DFT results

[GGA-PBE] zinc-blende cadmium telluride [F-43m]: calculated band gap = 0.6 eV [lab value: band gap = 1.47 eV (zinc blende, 298 K)]
[r2SCAN meta-GGA] monoclinic YLu3O3S3 [Pm]: calculated band gap = 2.6 eV
[GGA-PBEsol] alpha-quartz silica: calculated band gap = 5.7 eV [lab value: band gap = 9.0 eV (quartz, approximate)]
[PBE+D3(BJ)] InGa3P2As2 [P1]: calculated band gap = 0.7 eV
[B3LYP] tetragonal CsKF2 [P4/mmm]: calculated band gap = 7.2 eV
[r²SCAN0] tetragonal Ba2HfSi2O8 [P4bm]: calculated band gap = 7.0 eV
[PBE+D3(BJ)] orthorhombic SrH4O3 [Pmc21], nanosheet, 1 layer: calculated band gap = 4.4 eV
[HSE06@PBE] (110) cubic zirconium silicate surface [F-43m], 5.8 Å film: calculated band gap = 3.1 eV [lab value: bulk ZrSiO4 (phase not stated): band gap = 6.5 eV (approximate)]